Simulation summary

compound, space group, theory, shear modulus [GPa], Young's modulus [GPa], Poisson ratio, density [g/cm³], hydrostatic bulk modulus [GPa], universal anisotropy index
tetragonal Rh6RuCo, "P4/mmm, no. 123", DFT-r2SCAN, 161, 404, 0.25, 12, 273, 0.39